Calculated properties

Q: What does PBEsol ΔSCF on r²SCAN+rVV10 geometries give for a C atom (in C7H6O; bonded to H and 2 C; one of 5 alike) of reacted benzaldehyde (turned into C8H9O (with CH3 from the slab, on Si)) on am-SiO$_2$ with a surface concentration of 4.1 Si-CH$_3$ moieties per nm² (areal coverage of 0.69 per square nanometer) (remark: its lab check passed, but had no case like this; one small patch, and a learned potential made the glass; other products may be lower)?
A: The core-level C 1s binding energy (from the vacuum level of the adsorbate-free surface, calibrated to one measured line) is 289.17 eV.